Q: What does rev-vdW-DF2 give for As1 Ca2 Ge4 P3 (No. 6) ([010], [001] shear strain component = +2.25%)?
A: The average DOS within approximately ±0.2 eV of the Fermi level is 0.060 states/eV per atom, the E_strain is 1.976 meV atom⁻¹ and the stress in shear is 1.279 GPa.